DFT results

Calculations on In₄SbN₃ in P-43m with PET-OMAD-S (machine-learned potential) yield a formation energy of 0.3 eV per atom.
With LDA, we obtain for Pb3Sn3S4Se2 in P3m1 a formation energy of -0.6 eV per atom.
With HSE06, we obtain for Ca₄Bi₂O in I4/mmm a formation energy of -1.6 eV per atom.
Calculations on YHf₂B₆ in P6/mmm with WC yield a formation energy of -0.9 eV per atom.
Calculations on Zr2TaNbO8F2 in P2 with SevenNet-l3i5 (machine-learned potential) yield a formation energy of -3.0 eV per atom.
With SevenNet-0 (machine-learned potential), we obtain for Fe₂NiTe₃ in R-3c a formation energy of -0.1 eV per atom.
Calculations on V₂RhC in P6₃/mmc with OFR2 (remark: doubtful: it includes the strain energy of another functional's geometry) yield a formation energy of -0.6 eV per atom.
With LDA, we obtain for Ag₂CuPSe₄ in I-4 a formation energy of -0.1 eV per atom.
Calculations on BaSrCrTaO₆ in F-43m with HSE06 (remark: not the ground state) yield a formation energy of -3.0 eV per atom.
Calculations on YHfAu2Ge2 in P-3m1 with HSE06 (remark: doubtful: it includes the strain energy of another functional's geometry) yield a formation energy of -0.6 eV per atom.
Calculations on LaRhH₆ in R-3m with SevenNet-0 (machine-learned potential) yield a formation energy of -0.5 eV per atom.
Calculations on K₂HfH₆ in P-62m with PBEsol yield a formation energy of -0.4 eV per atom.
With BEEF-vdW, we obtain for ScPtGa in P63/mmc a formation energy of -1.0 eV per atom.
Calculations on Cr₂Tl in I4/mmm with LDA yield a formation energy of 0.6 eV per atom.
Calculations on Cd₂Hg₄SeS₅ in Cm with MACE-MPA-0+D3(BJ) (machine-learned potential) yield a formation energy of -0.4 eV per atom.
Calculations on BaHfN₂ in I-42d with PBEsol yield a formation energy of -1.4 eV per atom.
Calculations on C40 VSi₂ in P6₂22 with r²SCAN yield a formation energy of -0.5 eV per atom. In experiments on it, the formation enthalpy is -30 kcal/mol (298 K).
Calculations on CoIn2 in I4/mcm with HSE06 (remark: doubtful) yield a formation energy of 0.2 eV per atom.
Calculations on V4ZnC2Sb in P-6m2 with SevenNet-0 (machine-learned potential) yield a formation energy of -0.4 eV per atom.
Calculations on Sn₄PbTe₅ in I4 with LDA (remark: doubtful: it includes the strain energy of another functional's geometry) yield a formation energy of -0.3 eV per atom.
With rVV10, we obtain for ZrSn₃S₇Se in P3m1 a formation energy of -0.8 eV per atom.
With HSE06, we obtain for ordered GeS₀.₂Se₀.₄Te₀.₄ in I4mm a formation energy of -0.1 eV per atom.
Calculations on MgHgTh2N4 in Pmm2 with rev-vdW-DF2 (remark: doubtful: it includes the strain energy of another functional's geometry) yield a formation energy of -1.0 eV per atom.
With PBEsol, we obtain for BaScAuTe₃ in P2₁/m a formation energy of -1.1 eV per atom.
Calculations on ordered In₀.₂₅Al₀.₇₅P in I-42m with MS2 (remark: doubtful: it includes the strain energy of another functional's geometry) yield a formation energy of -0.6 eV per atom.
With PET-OMat-S (machine-learned potential), we obtain for Sc₂IrAg in Fm-3m a formation energy of -0.7 eV per atom.
Calculations on Fr2AgInCl6 in Fm-3m with r2SCAN+D3(BJ) yield a formation energy of -1.7 eV per atom.
With r²SCAN, we obtain for ordered Cd₀.₇₅Zn₀.₂₅S₀.₂₅Te₀.₇₅ in P3m1 a formation energy of -0.6 eV per atom.
With r2SCAN+D3(BJ), we obtain for CdAl₄P₄Se in R3m a formation energy of -0.7 eV per atom.
Calculations on ordered Hf₁.₅Ti₀.₅CN in Cmmm with HSE06 (remark: doubtful: it includes the strain energy of another functional's geometry) yield a formation energy of -1.4 eV per atom.
With PBEsol+D3(BJ), we obtain for Na₄AgI₅ in Immm (remark: doubtful: it includes the strain energy of another functional's geometry) a formation energy of -1.3 eV per atom.
Calculations on HfNi₆Sb in P4/mmm with PET-OMat-S (machine-learned potential) yield a formation energy of -0.3 eV per atom.